Computed values

[PBEsol ΔSCF on r²SCAN+rVV10 geometries] amorphous Al2O3 with 7.2 OH per nm², surface Al atom (bonded to 5 O, and to N of the adsorbate; 1.9 Å below the adsorbate-free surface's top heavy atom) beside intact adsorbed imidazole, coverage 0.90 per nm² (remark: one small patch, and a learned potential made the glass; the surface is metastable, as it has a lower form): ΔBE(Al 2p3/2) vs. the substrate peak = 0.44 eV